With DFT (PBEsol), we obtain for HfNbTi2O8 [C2/m, monoclinic] a mean bond length between the Nb site and its 6 nearest neighbours of 1.998 Å. Calculations on NbPtS2Se2 [C2/m, monoclinic] with r²SCAN+rVV10 yield a mean bond length between the Nb site and its 6 nearest neighbours of 2.554 Å. Calculations on BiNbSe4 [Cm, monoclinic] with DFT (PBE) yield a mean bond length between the Nb site and its 6 nearest neighbours of 2.629 Å. Calculations on NbTiV2O8 [Pm] with DFT (PBE) yield a mean bond length between the Nb site and its 6 nearest neighbours of 1.992 Å. With DFT (r2SCAN), we obtain for ordered Ta0.5Nb0.5C [C2/m, monoclinic] a mean bond length between the Nb site and its 6 nearest neighbours of 2.245 Å. Calculations on W2Nb2S7Se [Pm] with r²SCAN+D3(BJ) yield a mean bond length between the Nb site and its 6 nearest neighbours of 2.473 Å. Calculations on HfNbV2O8 [P2, monoclinic] with DFT (PBEsol) yield a mean bond length between the Nb site and its 6 nearest neighbours of 1.984 Å. Calculations on HfNb2C3 [C2/m, monoclinic] with DFT (PBE) yield a mean bond length between the Nb site and its 6 nearest neighbours of 2.256 Å. With rVV10, we obtain for ordered NbSe0.25Te1.75 [Pm, monoclinic] a mean bond length between the Nb site and its 6 nearest neighbours of 2.817 Å. Calculations on HfW2NbO8 [P2/m, monoclinic] with DFT (PBEsol) yield a mean bond length between the Nb site and its 6 nearest neighbours of 2.077 Å. Calculations on MoNbS3Se [Pm, monoclinic] with r²SCAN+rVV10 yield a mean bond length between the Nb site and its 6 nearest neighbours of 2.478 Å. With DFT (PBEsol), we obtain for Zr2Nb2WRe [C2/m, monoclinic] a mean bond length between the Nb site and its 6 nearest neighbours of 2.714 Å.